Computed values

formula	space group	theory	remark	K_0 [GPa]
Pb₂SnSTe₂	P3̄m1	SevenNet-l3i5 (machine-learned potential)	-	41
Sc3C	Immm	PBEsol	doubtful: it relaxed to a cell whose proportions differ from the given one's by over 8%	77
ordered LiBaP₀.₅Sb₀.₅	P6̄m2	PET-OMat-S (machine-learned potential)	-	33
ordered CdSn₀.₅Ge₀.₅P₁.₅As₀.₅	P1	PBEsol	-	66
Sc3Si5	P-62m	PET-OMAD-S (machine-learned potential)	-	101
NbAu2	Cmmm	PBEsol	-	208
Ti₃Fe₂Ru₄Si₃	Imm2	vdW-DF2	-	200
CsZnAgS₂	Cmme	MACE-MPA-0+D3(BJ) (machine-learned potential)	-	25